- Si(100)-(2×1) surface with one NH₂ and one H per dimer and all NH₂ groups aligned on one side of the row, inhibitor layer of aniline (bound by aniline → C6H6N* + H*, opening a bond of the surface), simulation cell cross-section 1.18 nm²: r2SCAN+rVV10 (remark: this method missed its lab check on layers' densities and losses; this layer may not form) reaction energy per added molecule from 0 to 0.8 per nm² -0.72 eV, reaction energy per added molecule from 0.8 to 1.7 per nm² -0.92 eV, reaction energy per added molecule from 1.7 to 2.5 per nm² -0.56 eV, reaction energy per added molecule from 2.5 to 3.4 per nm² 0.11 eV
- bare Mo(110), inhibitor layer of benzaldehyde (bound by benzaldehyde → C7H5O* + ½ H2), 1.54 nm² cell: RPBE//r2SCAN+rVV10 (remark: r2SCAN+rVV10 missed its lab check on layers' densities and losses) reaction energy per added molecule from 0 to 0.7 per nm² -1.67 eV, reaction energy per added molecule from 0.7 to 1.3 per nm² -1.34 eV, reaction energy per added molecule from 1.3 to 2 per nm² -1.11 eV, reaction energy per added molecule from 2 to 2.6 per nm² 0.03 eV
- clean Cu(111), inhibitor layer of butylsilane (bound by SiH3(nBu) → SiC4H11* + ½ H2), simulation cell cross-section 1.48 nm²: rev-vdW-DF2//r2SCAN+rVV10 (remark: r2SCAN+rVV10 missed its lab check on layers' densities and losses; a denser layer of further products may form) reaction energy per added molecule from 5.4 to 6.1 per nm² -0.94 eV
- bare W(110), ordered monolayer of the phosphonic acid C4H11O3P (R-PO(OH)2 → RPO3H* + ½ H2, R = butyl): BEEF-vdW on rev-vdW-DF2 geometries (remark: not checked against measurements; a small difference, which magnifies errors) incremental reaction energy per added molecule (3.54 → 4.04 nm⁻², negative if exothermic) -2.2 eV, incremental reaction energy per added molecule (4.04 → 4.72 nm⁻², negative if exothermic) -3.0 eV
- a-TiO₂ with a surface OH coverage of 4.1 per nm², inhibitor layer of aniline (bound by aniline + OH* → C6H6N* + H2O), simulation cell cross-section 1.46 nm²: optB88-vdW//r2SCAN+rVV10 (remark: r2SCAN+rVV10 missed its lab check on layers' densities and losses; one patch of a glass that a learned potential made) reaction energy per added molecule from 0 to 0.7 per nm² -0.09 eV, reaction energy per added molecule from 0.7 to 1.4 per nm² 0.19 eV, reaction energy per added molecule from 1.4 to 2 per nm² 0.24 eV
- amorphous Al2O3 with 7.2 OH per nm², inhibitor layer of chlorotrimethylsilane (bound by SiMe3Cl + H* → SiC3H9* + HCl), 1.11 nm² cell: HSE06-D3(BJ)//r2SCAN+rVV10 (remark: r2SCAN+rVV10 missed its lab check on layers' densities and losses; one patch of a glass that a learned potential made; the slab has a lower form) reaction energy per added molecule from 0 to 0.9 per nm² -0.46 eV, reaction energy per added molecule from 0.9 to 1.8 per nm² -0.47 eV, reaction energy per added molecule from 1.8 to 2.7 per nm² -0.38 eV, reaction energy per added molecule from 2.7 to 3.6 per nm² 0.39 eV
- bare (111) surface of Cu₂O, ordered monolayer of the thiol C11H25NS (R-SH → RS* + H*, R = 11-aminoundecyl, H* on a surface anion): rev-vdW-DF2 (remark: not checked against measurements; a non-stoichiometric surface may be more stable; a small difference, which magnifies errors; at one density or more, the molecules pull a cation off the surface, and may etch it; at one density or more, includes a rearrangement of the surface) incremental reaction energy per added molecule (3.23 → 4.84 nm⁻², negative if exothermic) -2.7 eV
- clean Ru(0001), ordered monolayer of the phosphonic acid C4H11O3P (R-PO(OH)2 → RPO3H* + ½ H2, R = butyl): r2SCAN+rVV10 on rev-vdW-DF2 geometries (remark: not checked against measurements; a small difference, which magnifies errors) incremental reaction energy per added molecule (3.17 → 3.97 nm⁻², negative if exothermic) -2.6 eV, incremental reaction energy per added molecule (3.97 → 4.54 nm⁻², negative if exothermic) -3.2 eV
- a-Ta₂O₅ with a surface OH coverage of 4.7 per nm², inhibitor layer of acetylacetone (enol) (bound by Hacac + OH* → C5H7O2* + H2O), simulation cell cross-section 1.27 nm²: optB88-vdW//r2SCAN+rVV10 (remark: r2SCAN+rVV10 missed its lab check on layers' densities and losses; one patch of a glass that a learned potential made; the slab has a lower form) reaction energy per added molecule from 0 to 0.8 per nm² -0.95 eV, reaction energy per added molecule from 0.8 to 1.6 per nm² -0.70 eV, reaction energy per added molecule from 1.6 to 2.4 per nm² -0.29 eV, reaction energy per added molecule from 2.4 to 3.1 per nm² -0.18 eV, reaction energy per added molecule from 3.1 to 3.9 per nm² 0.31 eV
- pristine m-WO₃(001), ordered monolayer of the amine C12H27N (R-NH2 → RNH2*, R = dodecyl): r2SCAN+rVV10 on rev-vdW-DF2 geometries (remark: not checked against measurements; a small difference, which magnifies errors) incremental reaction energy per added molecule (1.84 → 3.69 nm⁻², negative if exothermic) -2.6 eV
- amorphous HfO2 with 6.7 OH per nm², inhibitor layer of isopropanol (bound by iPrOH + OH* → C3H7O* + H2O), 1.19 nm² cell: r2SCAN+rVV10 (remark: this method missed its lab check on layers' densities and losses; one patch of a glass that a learned potential made) reaction energy per added molecule from 0 to 0.8 per nm² -0.20 eV, reaction energy per added molecule from 0.8 to 1.7 per nm² -0.22 eV, reaction energy per added molecule from 1.7 to 2.5 per nm² -0.19 eV, reaction energy per added molecule from 2.5 to 3.3 per nm² 0.09 eV, reaction energy per added molecule from 3.3 to 4.2 per nm² -0.08 eV
- H/O/TiN(111) with a full O layer on the next-layer N sites and an H:O ratio of 1:3, H sitting on O, inhibitor layer of butylphosphonic acid (bound by BuPO3H2 → BuPO3H2*), simulation cell cross-section 1.62 nm²: rev-vdW-DF2//r2SCAN+rVV10 (remark: r2SCAN+rVV10 missed its lab check on layers' densities and losses) reaction energy per added molecule from 0 to 0.6 per nm² -1.44 eV, reaction energy per added molecule from 0.6 to 1.2 per nm² -1.83 eV, reaction energy per added molecule from 1.2 to 1.8 per nm² -1.60 eV, reaction energy per added molecule from 1.8 to 2.5 per nm² -2.00 eV, reaction energy per added molecule from 2.5 to 3.1 per nm² -1.62 eV, reaction energy per added molecule from 3.1 to 3.7 per nm² -1.85 eV